- BaSi7N10 (#7), O-for-N substitution (O_N), 2a site at x = 0.22, y = 0.16, z = 0.34, growth conditions giving the lowest defect formation energy: r2SCAN with HSE06 band edges formation energy with Fermi level in mid gap 0.47 eV
- zircon-type HfSiO4, migration of the Ag interstitial, q = 0, unpaired electrons: 1: RPA+ on r2SCAN's orbitals (remark: The program warned of lost_moment; this method missed its lab check) migration barrier (along [0 0 1]) 0.07 eV